Computed values

formula & symmetry & case & method & remark & result \\
\hline
Sc$_{5}$Ni$_{4}$Si$_{6}$ & Immm & sulfur in an interstitial position & r²SCAN & - & interstitial sulfur binding energy 0.22 eV; relaxation volume of one S interstitial 15.8 Å3; M$_{tot}$(host cell + one S atom) − M$_{tot}$(host cell) 0.00 Bohr magnetons \\
DyCoCd & Cmcm & - & r²SCAN & 4f moments left out & net magnetization 0.00 Bohr magnetons per atom \\
PrCu2Al & Cmcm & - & r²SCAN & - & average volume per atom 19.3 Å3/atom \\
BaCdAl4O8 & P-31m & - & HSE & - & calculated minimum vertical gap between the valence and conduction bands 5.38 eV; calculated E$_{g}$^SOC 5.35 eV; density 4.60 g/cm^3; E$_{compound}$ − E$_{competing}$ phases 16 meV atom⁻¹ \\
Cd2GeSiAs4 & I-4 & - & r²SCAN & - & E$_{f}$ -0.18 eV/atom \\
Sr$_{2}$Cr$_{3}$As$_{2}$O$_{2}$ & I4/mmm & - & r²SCAN & - & net magnetization 0.00 Bohr magnetons per atom \\
Y$_{6}$Ni$_{2}$Hg & Immm & - & r²SCAN & - & bulk modulus B 60 GPa \\
Fe$_{6}$ZnInN$_{2}$ & Fm$\bar{3}$m & - & r2SCAN+rVV10 & - & bulk modulus B 185 GPa \\
Mn$_{2}$FeB$_{2}$ & Cmmm & - & r²SCAN & - & density 6.86 g/cm^3; E$_{compound}$ − E$_{competing}$ phases 67 meV atom⁻¹; cohesive energy per atom 5.01 eV/atom; density of states at the Fermi energy 0.42 per eV per atom \\
MgSn7Nb8O28 & C2 & - & HSE & - & calculated E$_{g}$^SOC 3.51 eV; density 4.99 g/cm^3; E$_{compound}$ − E$_{competing}$ phases 107 meV atom⁻¹ \\
Sr$_{3}$MoO$_{6}$ & R$\bar{3}$ & - & r2SCAN+rVV10 & - & average volume per atom 14.7 Å3/atom \\
Hf$_{2}$GaGe & P2$_{1}$/m & - & r²SCAN & - & average volume per atom 18.2 Å3/atom \\